{"formula": "dissociation of adsorbed CH3OH into adsorbed CH3 and OH on Mo(110) with 2.3 cyclopentadienyl (Cp) per nm² already adsorbed", "case": "1.75 nm² cell", "xc": "r2SCAN+rVV10//rev-vdW-DF2", "remark": "the same calculation in rev-vdW-DF2 missed its lab check on clean surfaces' barriers; any barrier to entering the layer is left out", "transition-state level on the energy profile, with the gas-phase reactant as zero [eV]": 0.14}
{"formula": "HCOOH* → HCOO* + H* on Ru(0001) with 1.3 nm⁻² of preadsorbed 1,3-cyclohexadiene", "case": "1.59 nm² cell, chd: 1,3-cyclohexadiene", "xc": "RPBE//rev-vdW-DF2", "remark": "the search may have missed a lower arrangement of the layer; any barrier to entering the layer is left out", "transition-state level on the energy profile, with the gas-phase reactant as zero [eV]": 0.23}